First-principles data

| compound | space group | case | functional | remark | result |
|---|---|---|---|---|---|
| BaWPO6 | P312 | - | MACE-MPA-0 (machine-learned potential) | - | elastic constant C44 34.06 GPa; Poisson's ratio (Hill average) 0.319; longitudinal speed of sound in a polycrystal 5.268 km/s; transverse speed of sound in a polycrystal 2.718 km/s; elastic Debye temperature 372.8 K |
| In3Al2N2P3 | R3m | biaxially strained by -2% in the (0001) plane | r²SCAN | - | volume 19 Å³/atom |
| H2VO3 | C2/c | spin-polarized, FM | HSE06+D3(BJ) | - | net moment 0.2 μB/atom |
| Na2AgAuTe2 | P-6m2 | - | GGA-PBEsol | - | volume 26 Å³/atom |
| FeRh6Pd | Pmm2 | - | r²SCAN | not the ground state | net moment 0.7 μB/atom |
| SrAlB2O6 | R-3 | at 8 GPa | LDA | - | volume 10 Å³/atom |
| InBSbAs | Pmm2 | - | GGA-PBEsol | - | calculated band gap 0.0 eV |
| Rh3Cu2Ag2 | Cmcm | - | GGA-PBEsol | - | net moment 0.0 μB/atom |